Task: estimate the rev-vdW-DF2 result for SiCH3 on the Al/Cu-terminated (101) facet of the θ phase of CuAl2.
Answer: shortest bond from adsorbate Si to surface Cu 2.42 Å, shortest bond from adsorbate Si to surface Al 2.57 Å, C-H bond length within the adsorbate 1.10 Å and C-Si bond length within the adsorbate 1.91 Å